Calculated properties

PET-OMat-S (machine-learned potential) gives La2MnSnO6 (C2/m, no. 12) (remark: without LO-TO splitting) a top optical phonon of 608 cm-1.
PET-OMat-S (machine-learned potential) gives NbMo2 (P-3m1, no. 164) (remark: without LO-TO splitting) a top optical phonon of 230 cm-1.